First-principles data

compound  case  theory  remark  Cl 2p3/2 core ionization energy (relative to the vacuum level of the surface with no adsorbate, calibrated using one experimental peak) [eV]
HfO$_{2}$ (amorphous, bare surface)  Cl atom (bonded to Hf of the surface) of reacted HfCl4 (split into Cl3Hf (on Hf and O) and Cl (on Hf)), 0.84 nm⁻² coverage  PBEsol ΔSCF on r²SCAN+rVV10 geometries  its lab check passed, but had no case like this; one small patch, and a learned potential made the glass; other products may be lower  203.18